Relaxed structures from a DFT study of these cases:
- bis(ethylcyclopentadienyl)manganese adsorbed on amorphous Si3N4 with 4.3 NH2 and 4.3 NH per nm²
- the reaction N-H* + Mn(EtCp)2 → N-Mn(EtCp)* + EtCpH (Mn(EtCp)2 = bis(ethylcyclopentadienyl)manganese) on amorphous Si3N4 with 4.3 NH2 and 4.3 NH per nm²

They can include metastable forms and reference structures, such as a clean host or a free molecule. Learned potentials proposed many of the starting structures, and made any amorphous part.

A slab (C14H46MnN46Si31, net moment 5 μB), relaxed in r2SCAN+rVV10 with the first 39 atoms held:
138
Lattice="10.7284 0 0 0.5929 10.8538 0 0 0 32.5" pbc="T T F"
H 2.188 4.547 6
H 5.754 2.33 6.18
H 10.494 4.26 6.169
H 3.997 7.335 6.398
H 6.981 8.052 6.418
H 3.483 2.948 6.589
H 6.258 10.457 6.727
H 5.228 4.858 6.786
Si 1.007 4.578 6.898
H 1.956 8.568 7.009
H 10.335 1.802 7.178
N 3.734 6.919 7.282
Si 5.192 1.868 7.478
N 3.711 2.662 7.536
N 8.811 6.255 7.483
H 2.967 10.382 7.474
N 5.474 0.144 7.553
H 8.732 0.884 7.606
H 11.187 8.916 7.608
N 0.959 6.191 7.706
Si 7.428 7.49 7.714
N 8.138 0.096 7.828
Si 4.791 5.75 7.882
Si 2.231 7.385 7.867
N 10.335 8.554 8.019
N 1.193 3.546 8.276
Si 10.277 6.88 8.401
N 3.258 10.443 8.433
Si 10.619 2.415 8.501
N 6.178 6.616 8.522
Si 6.696 0.455 8.708
N 6.376 2.136 8.84
Si 2.89 3.427 8.774
Si 9.291 9.658 8.783
Si 8.696 4.95 8.914
N 7.897 8.588 8.904
N 9.094 3.269 8.985
N 3.942 4.813 9.137
N 2.371 7.853 9.543
Si 2.262 0.794 9.614
N 0.54 1.133 9.551
Si 3.486 9.261 9.63
Si 7.499 3.028 9.835
N 9.802 5.958 9.786
N 7.274 4.741 9.891
N 3.073 2.261 9.997
N 4.981 8.63 10.002
Si 6.64 8.92 10.041
Si 6.427 6.202 10.219
N 7.102 10.534 10.345
N 9.645 10.517 10.314
Si 3.924 5.098 10.823
N 3.426 10.56 10.809
Si 10.529 0.26 10.885
Si 1.959 7.077 11.105
N 7.033 7.597 11.104
N 5.013 6.287 11.248
N 2.3 5.35 11.29
N 7.798 2.445 11.444
Si 10.02 5.76 11.449
Si 8.424 10.344 11.514
Si 3.652 2.454 11.62
N 4.628 3.795 11.597
Si 4.706 7.948 11.618
N 0.969 9.681 11.607
N 11.1 7.062 11.751
N 10.504 4.129 11.856
N 3.036 7.992 12.148
N 4.737 1.276 12.246
N 10.493 1.359 12.245
Si 9.43 2.758 12.278
Si 4.38 10.712 12.264
Si 1.432 4.261 12.368
Si 10.637 8.582 12.43
N 8.958 8.872 12.38
Si 6.454 1.785 12.539
H 5.123 3.986 12.467
N 8.7 6.027 12.5
N 2.21 2.716 12.573
Si 7.91 7.524 12.557
N 5.258 9.283 12.594
Si 2.143 9.369 12.842
N 7.382 0.396 12.902
Si 1.268 1.397 13.212
H 8.633 5.397 13.289
N 2.939 10.845 13.317
H 5.744 9.12 13.471
H 7.852 10.681 13.728
N 6.225 2.943 13.766
N 9.038 3.105 13.908
N 0.869 8.81 13.874
N 1.413 4.973 13.992
N 7.034 7.641 14.048
H 7.015 3.5 14.056
H 2.206 5.6 14.122
H 0.589 5.538 14.213
H 6.413 6.873 14.276
H 8.556 2.421 14.474
H 5.551 2.803 14.506
H 9.606 3.714 14.487
H 0.964 8.12 14.606
N 0.81 1.748 14.881
H 3.696 2.026 14.871
H 7.615 7.818 14.86
H 10.533 1.711 15.005
H 4.355 4.662 15.01
H 1.224 1.043 15.485
H 8.398 5.264 15.615
H 9.91 7.484 15.615
C 3.669 2.656 15.752
Mn 1.637 3.699 15.811
C 4.019 4.042 15.831
C 9.376 5.367 16.067
C 10.167 6.54 16.082
H 2.869 0.204 16.528
H 2.584 7.059 16.542
C 10.034 4.387 16.824
C 0.592 6.306 16.841
H 1.355 8.288 16.79
C 3.352 2.209 17.063
H 9.624 3.431 17.128
C 1.681 7.297 17.125
C 3.939 4.421 17.187
C 0.529 4.957 17.308
C 2.963 0.809 17.439
H 4.136 5.409 17.576
H 0.831 1.165 17.739
C 3.528 3.305 17.936
H 3.776 0.343 18.009
H 1.107 4.559 18.134
C 1.681 0.724 18.269
H 2.022 10.544 18.514
C 2.068 7.37 18.602
H 2.873 8.09 18.766
H 3.353 3.294 19.004
H 2.41 6.399 18.963
H 1.79 1.274 19.205
H 1.21 7.665 19.209

A slab (C14H46MnN46Si31, net moment 1 μB), relaxed in r2SCAN+rVV10 with the first 39 atoms held:
138
Lattice="10.7284 0 0 0.5929 10.8538 0 0 0 32.5" pbc="T T F"
H 2.188 4.547 6
H 5.754 2.33 6.18
H 10.494 4.26 6.169
H 3.997 7.335 6.398
H 6.981 8.052 6.418
H 3.483 2.948 6.589
H 6.258 10.457 6.727
H 5.228 4.858 6.786
Si 1.007 4.578 6.898
H 1.956 8.568 7.009
H 10.335 1.802 7.178
N 3.734 6.919 7.282
Si 5.192 1.868 7.478
N 3.711 2.662 7.536
N 8.811 6.255 7.483
H 2.967 10.382 7.474
N 5.474 0.144 7.553
H 8.732 0.884 7.606
H 11.187 8.916 7.608
N 0.959 6.191 7.706
Si 7.428 7.49 7.714
N 8.138 0.096 7.828
Si 4.791 5.75 7.882
Si 2.231 7.385 7.867
N 10.335 8.554 8.019
N 1.193 3.546 8.276
Si 10.277 6.88 8.401
N 3.258 10.443 8.433
Si 10.619 2.415 8.501
N 6.178 6.616 8.522
Si 6.696 0.455 8.708
N 6.376 2.136 8.84
Si 2.89 3.427 8.774
Si 9.291 9.658 8.783
Si 8.696 4.95 8.914
N 7.897 8.588 8.904
N 9.094 3.269 8.985
N 3.942 4.813 9.137
N 2.371 7.853 9.543
Si 2.264 0.795 9.616
N 0.543 1.136 9.552
Si 3.488 9.259 9.628
Si 7.499 3.028 9.834
N 9.794 5.969 9.787
N 7.275 4.74 9.894
N 3.062 2.268 10.012
N 4.981 8.621 9.999
Si 6.639 8.918 10.041
Si 6.425 6.2 10.22
N 7.101 10.534 10.343
N 9.648 10.533 10.305
Si 3.915 5.093 10.822
N 3.436 10.558 10.805
Si 10.529 0.273 10.887
Si 1.967 7.06 11.099
N 7.026 7.595 11.113
N 5.012 6.276 11.25
N 2.29 5.335 11.269
N 7.794 2.447 11.447
Si 10.027 5.752 11.446
Si 8.431 10.353 11.501
Si 3.637 2.448 11.641
N 4.616 3.789 11.601
Si 4.71 7.939 11.617
N 0.976 9.688 11.598
N 10.518 4.123 11.817
N 11.111 7.053 11.756
N 3.038 7.986 12.141
N 4.735 1.271 12.255
N 10.48 1.361 12.251
Si 9.434 2.776 12.273
N 8.975 8.877 12.338
Si 4.381 10.702 12.264
H 5.135 3.998 12.447
Si 1.436 4.256 12.399
Si 10.644 8.584 12.401
Si 6.449 1.774 12.526
N 8.714 6.033 12.513
Si 7.933 7.534 12.549
N 2.216 2.702 12.631
N 5.257 9.272 12.596
Si 2.15 9.364 12.832
N 7.38 0.39 12.9
Si 1.249 1.38 13.248
H 8.62 5.364 13.27
N 2.949 10.827 13.312
H 5.817 9.125 13.432
H 7.813 10.655 13.705
N 6.234 2.927 13.762
N 9.034 3.225 13.906
N 0.856 8.812 13.863
N 1.385 4.94 13.99
H 1.152 5.926 14.015
H 7.009 3.506 14.053
N 7.14 7.768 14.073
H 5.468 2.891 14.414
H 9.889 3.515 14.378
H 8.65 2.46 14.452
H 2.221 4.786 14.541
H 5.262 5.306 14.521
H 6.59 7.015 14.47
H 0.952 8.125 14.596
N 0.665 1.666 14.838
H 7.781 8.09 14.788
H 3.2 6.945 14.96
H 10.596 1.083 15.059
H 3.314 2.595 15.182
H 4.189 8.274 15.497
H 1.346 1.574 15.58
C 5.422 5.476 15.578
H 4.715 10.851 15.607
C 3.669 7.373 15.852
H 6.045 1.57 15.982
H 7.125 4.093 16.112
C 3.387 2.804 16.243
H 6.125 10.004 16.262
C 6.386 4.819 16.417
C 4.703 6.422 16.367
H 1.938 8.525 16.469
C 5.367 10.761 16.481
H 1.638 4.145 16.57
C 5.418 1.256 16.821
C 2.618 7.776 16.879
C 2.489 3.62 16.982
C 4.389 2.301 17.135
Mn 4.509 4.373 17.088
H 2.036 6.91 17.204
H 4.756 10.398 17.311
H 6.085 1.149 17.682
C 6.225 5.348 17.735
C 5.191 6.323 17.692
H 3.08 8.218 17.764
C 2.925 3.651 18.324
C 4.093 2.843 18.43
H 4.815 6.875 18.54
H 6.795 5.068 18.608
H 2.466 4.215 19.123
H 4.65 2.643 19.334

A slab (C14H46MnN46Si31, net moment 5 μB), relaxed in r2SCAN+rVV10 with the first 39 atoms held:
138
Lattice="10.7284 0 0 0.5929 10.8538 0 0 0 32.5" pbc="T T F"
H 2.188 4.547 6
H 5.754 2.33 6.18
H 10.494 4.26 6.169
H 3.997 7.335 6.398
H 6.981 8.052 6.418
H 3.483 2.948 6.589
H 6.258 10.457 6.727
H 5.228 4.858 6.786
Si 1.007 4.578 6.898
H 1.956 8.568 7.009
H 10.335 1.802 7.178
N 3.734 6.919 7.282
Si 5.192 1.868 7.478
N 3.711 2.662 7.536
N 8.811 6.255 7.483
H 2.967 10.382 7.474
N 5.474 0.144 7.553
H 8.732 0.884 7.606
H 11.187 8.916 7.608
N 0.959 6.191 7.706
Si 7.428 7.49 7.714
N 8.138 0.096 7.828
Si 4.791 5.75 7.882
Si 2.231 7.385 7.867
N 10.335 8.554 8.019
N 1.193 3.546 8.276
Si 10.277 6.88 8.401
N 3.258 10.443 8.433
Si 10.619 2.415 8.501
N 6.178 6.616 8.522
Si 6.696 0.455 8.708
N 6.376 2.136 8.84
Si 2.89 3.427 8.774
Si 9.291 9.658 8.783
Si 8.696 4.95 8.914
N 7.897 8.588 8.904
N 9.094 3.269 8.985
N 3.942 4.813 9.137
N 2.371 7.853 9.543
Si 2.263 0.794 9.616
N 0.541 1.137 9.56
Si 3.486 9.261 9.631
Si 7.499 3.028 9.838
N 9.798 5.964 9.781
N 7.276 4.74 9.895
N 3.078 2.261 9.997
N 4.98 8.627 10
Si 6.639 8.918 10.041
Si 6.424 6.2 10.216
N 7.101 10.532 10.346
N 9.642 10.522 10.315
Si 3.925 5.092 10.826
N 3.431 10.562 10.811
Si 10.527 0.26 10.891
Si 1.966 7.065 11.103
N 7.032 7.592 11.103
N 5.013 6.283 11.247
N 2.301 5.339 11.287
Si 10.03 5.748 11.438
N 7.802 2.453 11.453
Si 8.422 10.343 11.513
Si 3.665 2.446 11.618
N 4.639 3.79 11.597
Si 4.706 7.944 11.616
N 0.968 9.672 11.594
N 11.108 7.049 11.75
N 10.518 4.114 11.797
N 3.037 7.989 12.141
N 4.745 1.271 12.255
N 10.489 1.349 12.267
Si 9.44 2.767 12.27
Si 4.381 10.708 12.27
Si 1.435 4.243 12.371
Si 10.634 8.573 12.41
N 8.958 8.865 12.368
H 5.118 3.988 12.475
N 8.732 6.031 12.513
Si 7.917 7.514 12.549
Si 6.462 1.786 12.553
N 2.226 2.701 12.576
N 5.258 9.278 12.594
Si 2.14 9.358 12.832
N 7.388 0.392 12.904
Si 1.283 1.391 13.218
H 8.547 5.313 13.204
N 2.931 10.825 13.317
H 5.764 9.114 13.458
H 7.878 10.688 13.74
N 6.246 2.948 13.783
N 9.066 3.254 13.895
N 0.854 8.807 13.853
N 1.325 4.826 14.012
N 7.042 7.644 14.041
H 7.053 3.488 14.063
H 0.911 5.746 14.108
H 9.84 3.747 14.328
H 6.429 6.877 14.293
H 8.706 2.561 14.539
H 2.202 4.824 14.522
H 5.622 2.744 14.556
H 0.927 8.207 14.659
H 3.548 2.741 14.757
H 7.613 7.874 14.844
N 0.859 1.778 14.88
H 0.872 2.791 15.007
H 10.659 1.444 15.123
H 4.781 0.415 15.319
C 3.757 2.355 15.744
H 10.439 10.064 15.841
C 4.386 1.118 16.041
Mn 2.045 0.918 16.54
H 8.518 1.361 16.453
H 1.94 8.823 16.715
C 11.027 10.347 16.704
H 10.125 3.327 16.818
C 3.38 2.952 16.975
H 2.871 3.9 17.09
C 1.5 9.724 17.121
C 4.418 0.978 17.45
C 9.021 1.539 17.414
H 8.495 3.652 17.432
C 10.188 0.605 17.533
C 9.376 3.019 17.555
H 4.827 0.137 17.992
C 3.797 2.106 18.033
H 8.266 1.295 18.17
C 1.991 10.442 18.245
C 0.516 0.68 18.474
H 9.798 3.224 18.54
H 2.837 10.167 18.859
H 0.61 1.4 19.274
H 1.81 3.552 19.371
C 3.604 2.339 19.501
H 3.301 4.488 19.468
C 2.8 3.589 19.832
H 3.116 1.464 19.947
H 4.585 2.403 19.988
H 2.666 3.694 20.909

A slab (C14H46MnN46Si31, net moment 1 μB), relaxed in r2SCAN+rVV10 with the first 39 atoms held:
138
Lattice="10.7284 0 0 0.5929 10.8538 0 0 0 32.5" pbc="T T F"
H 2.188 4.547 6
H 5.754 2.33 6.18
H 10.494 4.26 6.169
H 3.997 7.335 6.398
H 6.981 8.052 6.418
H 3.483 2.948 6.589
H 6.258 10.457 6.727
H 5.228 4.858 6.786
Si 1.007 4.578 6.898
H 1.956 8.568 7.009
H 10.335 1.802 7.178
N 3.734 6.919 7.282
Si 5.192 1.868 7.478
N 3.711 2.662 7.536
N 8.811 6.255 7.483
H 2.967 10.382 7.474
N 5.474 0.144 7.553
H 8.732 0.884 7.606
H 11.187 8.916 7.608
N 0.959 6.191 7.706
Si 7.428 7.49 7.714
N 8.138 0.096 7.828
Si 4.791 5.75 7.882
Si 2.231 7.385 7.867
N 10.335 8.554 8.019
N 1.193 3.546 8.276
Si 10.277 6.88 8.401
N 3.258 10.443 8.433
Si 10.619 2.415 8.501
N 6.178 6.616 8.522
Si 6.696 0.455 8.708
N 6.376 2.136 8.84
Si 2.89 3.427 8.774
Si 9.291 9.658 8.783
Si 8.696 4.95 8.914
N 7.897 8.588 8.904
N 9.094 3.269 8.985
N 3.942 4.813 9.137
N 2.371 7.853 9.543
Si 2.264 0.794 9.615
N 0.544 1.139 9.557
Si 3.487 9.26 9.63
Si 7.497 3.028 9.834
N 9.796 5.966 9.789
N 7.275 4.741 9.895
N 3.073 2.263 10.001
N 4.981 8.623 10
Si 6.639 8.919 10.041
Si 6.425 6.201 10.22
N 7.103 10.533 10.342
N 9.649 10.534 10.305
Si 3.917 5.095 10.822
N 3.431 10.559 10.807
Si 10.53 0.27 10.891
Si 1.966 7.065 11.101
N 7.026 7.596 11.114
N 2.292 5.342 11.27
N 5.012 6.278 11.251
N 7.791 2.446 11.447
Si 10.029 5.746 11.45
Si 8.433 10.35 11.5
Si 3.647 2.446 11.626
N 4.627 3.788 11.59
Si 4.709 7.941 11.62
N 0.974 9.684 11.601
N 10.519 4.113 11.819
N 11.112 7.05 11.76
N 3.037 7.992 12.139
N 4.735 1.267 12.248
N 10.48 1.355 12.263
Si 9.431 2.77 12.267
N 8.977 8.875 12.336
Si 4.376 10.702 12.266
Si 1.455 4.26 12.389
Si 10.645 8.58 12.406
Si 6.446 1.768 12.526
H 5.114 4.011 12.451
N 8.718 6.033 12.518
Si 7.933 7.534 12.55
N 2.221 2.698 12.596
N 5.251 9.274 12.601
Si 2.148 9.364 12.835
N 7.381 0.387 12.897
Si 1.261 1.393 13.232
H 8.603 5.353 13.262
N 2.94 10.832 13.315
H 5.827 9.134 13.426
H 7.821 10.655 13.706
N 6.219 2.891 13.787
N 9.004 3.195 13.902
N 0.857 8.809 13.868
N 1.551 4.968 13.962
H 6.948 3.526 14.071
H 1.094 5.863 14.079
N 7.136 7.778 14.069
H 8.55 2.436 14.401
H 5.401 2.897 14.373
H 9.857 3.399 14.416
H 6.56 7.041 14.459
H 5.292 5.241 14.562
H 0.971 8.114 14.592
H 1.3 4.34 14.715
N 0.743 1.802 14.832
H 7.779 8.079 14.792
H 10.684 1.246 15.142
H 3.136 6.781 15.105
H 3.358 2.917 15.272
H 4.148 8.184 15.367
H 4.036 0.243 15.469
H 1.471 1.731 15.534
C 5.512 5.481 15.594
C 3.69 7.324 15.877
H 6.042 1.654 16.034
H 7.297 4.2 16.106
H 5.959 10.112 16.091
C 3.47 3.063 16.34
C 4.651 0.044 16.35
C 6.566 4.938 16.403
C 4.787 6.44 16.384
H 2.005 8.516 16.547
C 5.37 1.311 16.825
H 1.882 4.591 16.802
C 2.75 7.834 16.962
C 2.674 3.945 17.148
H 4.583 10.508 17.128
C 4.408 2.397 17.204
Mn 4.669 4.498 17.167
H 2.233 7.007 17.454
H 5.998 1.084 17.691
C 6.48 5.55 17.678
C 5.399 6.461 17.671
H 3.293 8.387 17.731
C 4.175 2.884 18.518
C 3.124 3.828 18.49
H 7.096 5.312 18.534
H 5.068 7.043 18.518
H 2.754 4.391 19.335
H 4.756 2.611 19.389

A slab (C14H46MnN46Si31, net moment 1 μB), relaxed in r2SCAN+rVV10 with the first 39 atoms held:
138
Lattice="10.7284 0 0 0.5929 10.8538 0 0 0 32.5" pbc="T T F"
H 2.188 4.547 6
H 5.754 2.33 6.18
H 10.494 4.26 6.169
H 3.997 7.335 6.398
H 6.981 8.052 6.418
H 3.483 2.948 6.589
H 6.258 10.457 6.727
H 5.228 4.858 6.786
Si 1.007 4.578 6.898
H 1.956 8.568 7.009
H 10.335 1.802 7.178
N 3.734 6.919 7.282
Si 5.192 1.868 7.478
N 3.711 2.662 7.536
N 8.811 6.255 7.483
H 2.967 10.382 7.474
N 5.474 0.144 7.553
H 8.732 0.884 7.606
H 11.187 8.916 7.608
N 0.959 6.191 7.706
Si 7.428 7.49 7.714
N 8.138 0.096 7.828
Si 4.791 5.75 7.882
Si 2.231 7.385 7.867
N 10.335 8.554 8.019
N 1.193 3.546 8.276
Si 10.277 6.88 8.401
N 3.258 10.443 8.433
Si 10.619 2.415 8.501
N 6.178 6.616 8.522
Si 6.696 0.455 8.708
N 6.376 2.136 8.84
Si 2.89 3.427 8.774
Si 9.291 9.658 8.783
Si 8.696 4.95 8.914
N 7.897 8.588 8.904
N 9.094 3.269 8.985
N 3.942 4.813 9.137
N 2.371 7.853 9.543
Si 2.262 0.796 9.617
N 0.54 1.134 9.556
Si 3.485 9.262 9.63
Si 7.498 3.029 9.838
N 9.795 5.969 9.782
N 7.276 4.741 9.894
N 3.08 2.261 9.998
N 4.979 8.626 9.999
Si 6.638 8.919 10.039
Si 6.424 6.2 10.215
N 7.102 10.532 10.345
N 9.649 10.515 10.316
Si 3.923 5.089 10.826
N 3.425 10.56 10.811
Si 10.529 0.267 10.899
Si 1.965 7.061 11.102
N 7.033 7.591 11.1
N 5.013 6.281 11.247
N 2.299 5.337 11.283
Si 10.03 5.747 11.437
N 7.794 2.462 11.457
Si 8.426 10.336 11.509
Si 3.651 2.447 11.628
N 4.637 3.787 11.604
Si 4.703 7.942 11.613
N 0.962 9.679 11.618
N 10.512 4.115 11.784
N 11.108 7.048 11.755
N 3.035 7.985 12.143
N 4.738 1.27 12.261
N 10.493 1.36 12.26
Si 9.445 2.763 12.266
Si 4.374 10.705 12.27
Si 1.429 4.235 12.368
Si 10.636 8.569 12.423
N 8.959 8.86 12.379
Si 6.459 1.778 12.548
H 5.108 4.001 12.48
N 8.732 6.029 12.517
Si 7.916 7.511 12.545
N 2.214 2.697 12.579
N 5.258 9.275 12.588
Si 2.143 9.354 12.841
N 7.387 0.386 12.89
H 8.52 5.308 13.194
Si 1.268 1.385 13.264
N 2.938 10.817 13.327
H 5.766 9.11 13.45
H 7.933 10.704 13.742
N 6.246 2.911 13.816
N 9.098 3.201 13.917
N 0.864 8.78 13.876
N 1.306 4.843 13.998
N 7.028 7.625 14.035
H 0.99 5.804 14.063
H 7.091 3.348 14.168
H 9.854 3.775 14.282
H 6.423 6.845 14.264
H 8.984 2.405 14.536
H 5.58 2.696 14.545
H 2.156 4.748 14.54
H 0.975 8.089 14.603
H 7.604 7.831 14.841
N 0.829 1.637 14.902
H 3.956 1.257 15.116
H 0.605 2.581 15.18
H 6.362 10.219 15.319
H 1.481 1.237 15.567
H 7.59 1.092 15.746
H 8.819 10.298 15.842
H 1.768 9.915 15.955
C 4.182 1.386 16.167
C 7.537 0.155 16.305
C 6.69 10.486 16.328
H 2.694 2.923 16.816
H 3.784 8.383 16.843
C 5.147 0.643 16.891
H 6.645 9.566 16.92
C 2.152 9.89 16.965
C 3.485 2.234 17.074
H 7.892 0.352 17.318
C 3.218 9.088 17.437
Mn 3.187 0.264 17.699
H 0.351 0.611 17.963
C 1.722 10.717 18.03
C 5.048 1.022 18.259
C 4.022 2.013 18.381
C 3.449 9.413 18.808
H 5.651 0.625 19.064
C 2.518 10.44 19.185
H 3.73 2.521 19.288
H 4.181 8.957 19.459
H 1.375 1.182 20.476
C 1.732 0.151 20.556
H 11.089 10.149 20.899
H 2.698 0.195 21.07
C 1.338 10.18 21.385
H 1.687 9.152 21.491
H 1.209 10.602 22.383

A slab (C14H46MnN46Si31, net moment 5 μB), relaxed in r2SCAN+rVV10 with the first 39 atoms held:
138
Lattice="10.7284 0 0 0.5929 10.8538 0 0 0 32.5" pbc="T T F"
H 2.188 4.547 6
H 5.754 2.33 6.18
H 10.494 4.26 6.169
H 3.997 7.335 6.398
H 6.981 8.052 6.418
H 3.483 2.948 6.589
H 6.258 10.457 6.727
H 5.228 4.858 6.786
Si 1.007 4.578 6.898
H 1.956 8.568 7.009
H 10.335 1.802 7.178
N 3.734 6.919 7.282
Si 5.192 1.868 7.478
N 3.711 2.662 7.536
N 8.811 6.255 7.483
H 2.967 10.382 7.474
N 5.474 0.144 7.553
H 8.732 0.884 7.606
H 11.187 8.916 7.608
N 0.959 6.191 7.706
Si 7.428 7.49 7.714
N 8.138 0.096 7.828
Si 4.791 5.75 7.882
Si 2.231 7.385 7.867
N 10.335 8.554 8.019
N 1.193 3.546 8.276
Si 10.277 6.88 8.401
N 3.258 10.443 8.433
Si 10.619 2.415 8.501
N 6.178 6.616 8.522
Si 6.696 0.455 8.708
N 6.376 2.136 8.84
Si 2.89 3.427 8.774
Si 9.291 9.658 8.783
Si 8.696 4.95 8.914
N 7.897 8.588 8.904
N 9.094 3.269 8.985
N 3.942 4.813 9.137
N 2.371 7.853 9.543
Si 2.262 0.795 9.616
N 0.54 1.139 9.561
Si 3.485 9.261 9.629
Si 7.497 3.028 9.837
N 9.801 5.963 9.787
N 7.275 4.741 9.895
N 3.077 2.261 9.997
N 4.98 8.626 9.998
Si 6.639 8.917 10.04
Si 6.423 6.2 10.217
N 7.101 10.53 10.344
N 9.643 10.522 10.314
Si 3.918 5.097 10.822
N 3.428 10.559 10.808
Si 10.525 0.267 10.894
Si 1.963 7.071 11.101
N 7.029 7.591 11.105
N 5.01 6.283 11.25
N 2.294 5.347 11.271
Si 10.036 5.744 11.449
N 7.79 2.453 11.453
Si 8.424 10.334 11.509
Si 3.657 2.446 11.621
N 4.634 3.792 11.595
Si 4.705 7.946 11.614
N 0.967 9.677 11.593
N 10.525 4.107 11.813
N 11.11 7.053 11.764
N 3.034 7.996 12.138
N 4.743 1.267 12.239
N 10.483 1.353 12.269
Si 9.433 2.769 12.268
Si 4.379 10.706 12.264
Si 1.461 4.254 12.378
Si 10.636 8.58 12.417
N 8.958 8.857 12.365
Si 6.454 1.768 12.539
H 5.099 4.021 12.466
N 8.735 6.029 12.523
N 2.227 2.696 12.581
Si 7.912 7.509 12.553
N 5.26 9.277 12.592
Si 2.142 9.375 12.829
N 7.387 0.384 12.898
Si 1.27 1.4 13.227
H 8.544 5.301 13.203
N 2.942 10.836 13.314
H 5.766 9.125 13.459
H 7.848 10.664 13.719
N 6.203 2.85 13.833
N 9.001 3.211 13.895
N 0.854 8.837 13.864
N 1.547 4.969 13.953
H 1.102 5.877 14.018
N 7.032 7.647 14.041
H 6.896 3.499 14.168
H 6.301 6.972 14.237
H 8.543 2.47 14.416
H 5.357 2.812 14.375
H 9.841 3.451 14.411
H 3.485 7.287 14.56
H 0.942 8.208 14.649
H 1.192 4.362 14.686
N 0.786 1.837 14.836
H 4.195 4.822 14.818
H 7.614 7.723 14.868
H 9.899 6.403 15.003
H 10.737 1.283 15.177
H 1.548 1.732 15.498
C 3.521 7.276 15.642
C 4.43 4.856 15.886
H 5.525 4.823 15.98
C 10.136 6.472 16.058
H 4.217 2.694 16.155
H 2.821 9.316 16.209
C 3.923 6.158 16.428
H 2.748 3.624 16.468
C 3.176 8.342 16.515
H 10.093 8.661 16.46
C 3.837 3.629 16.575
H 10.356 4.321 16.64
Mn 1.664 6.478 16.78
C 10.203 7.653 16.834
C 10.397 5.366 16.92
H 4.066 3.621 17.642
C 3.809 6.547 17.794
C 3.355 7.889 17.841
C 10.61 5.871 18.237
C 10.499 7.281 18.167
H 0.617 3.175 18.531
H 4.056 5.934 18.65
H 3.152 8.455 18.739
H 2.003 4.164 18.986
H 10.641 7.956 18.999
C 1.003 3.851 19.296
C 10.82 5.061 19.481
H 9.846 4.719 19.851
H 1.098 3.283 20.222
H 0.497 5.712 20.261

A slab (H28N46Si31), relaxed in r2SCAN+rVV10 with the first 39 atoms held:
105
Lattice="10.7284 0 0 0.5929 10.8538 0 0 0 32.5" pbc="T T F"
H 2.188 4.547 6
H 5.754 2.33 6.18
H 10.494 4.26 6.169
H 3.997 7.335 6.398
H 6.981 8.052 6.418
H 3.483 2.948 6.589
H 6.258 10.457 6.727
H 5.228 4.858 6.786
Si 1.007 4.578 6.898
H 1.956 8.568 7.009
H 10.335 1.802 7.178
N 3.734 6.919 7.282
Si 5.192 1.868 7.478
N 3.711 2.662 7.536
N 8.811 6.255 7.483
H 2.967 10.382 7.474
N 5.474 0.144 7.553
H 8.732 0.884 7.606
H 11.187 8.916 7.608
N 0.959 6.191 7.706
Si 7.428 7.49 7.714
N 8.138 0.096 7.828
Si 4.791 5.75 7.882
Si 2.231 7.385 7.867
N 10.335 8.554 8.019
N 1.193 3.546 8.276
Si 10.277 6.88 8.401
N 3.258 10.443 8.433
Si 10.619 2.415 8.501
N 6.178 6.616 8.522
Si 6.696 0.455 8.708
N 6.376 2.136 8.84
Si 2.89 3.427 8.774
Si 9.291 9.658 8.783
Si 8.696 4.95 8.914
N 7.897 8.588 8.904
N 9.094 3.269 8.985
N 3.942 4.813 9.137
N 2.371 7.853 9.543
Si 2.26 0.795 9.617
N 0.538 1.134 9.559
Si 3.486 9.26 9.627
Si 7.498 3.028 9.837
N 9.799 5.966 9.785
N 7.274 4.739 9.891
N 3.068 2.265 10.006
N 4.98 8.624 9.998
Si 6.639 8.916 10.039
Si 6.424 6.198 10.215
N 7.101 10.53 10.345
N 9.644 10.518 10.317
Si 3.917 5.096 10.823
N 3.429 10.558 10.806
Si 10.525 0.267 10.898
Si 1.963 7.066 11.1
N 7.037 7.588 11.096
N 5.012 6.282 11.247
N 2.291 5.343 11.269
Si 10.038 5.743 11.444
N 7.791 2.458 11.457
Si 8.424 10.338 11.511
Si 3.645 2.45 11.633
N 4.624 3.793 11.604
Si 4.702 7.942 11.613
N 0.966 9.681 11.612
N 10.529 4.111 11.801
N 11.11 7.053 11.759
N 3.035 7.987 12.146
N 4.741 1.271 12.245
N 10.481 1.356 12.267
Si 9.441 2.778 12.272
Si 4.382 10.704 12.259
Si 1.448 4.259 12.395
Si 10.637 8.574 12.423
N 8.958 8.862 12.376
Si 6.453 1.777 12.538
H 5.097 4.013 12.476
N 8.724 6.018 12.504
Si 7.92 7.504 12.539
N 2.22 2.7 12.61
N 5.268 9.275 12.582
Si 2.146 9.365 12.839
N 7.385 0.39 12.9
Si 1.264 1.386 13.24
H 8.601 5.33 13.238
N 2.952 10.826 13.313
H 5.757 9.113 13.456
H 7.839 10.666 13.717
N 6.209 2.891 13.816
N 9.043 3.23 13.906
N 0.86 8.811 13.876
N 1.414 4.964 13.972
H 1.499 5.968 14.029
N 7.034 7.624 14.033
H 6.981 3.432 14.177
H 6.405 6.856 14.239
H 9.88 3.575 14.37
H 8.686 2.464 14.466
H 5.46 2.736 14.471
H 0.951 8.143 14.627
H 1.962 4.509 14.685
H 7.629 7.767 14.839
N 0.757 1.736 14.851
H 10.662 1.219 15.128
H 1.479 1.557 15.538
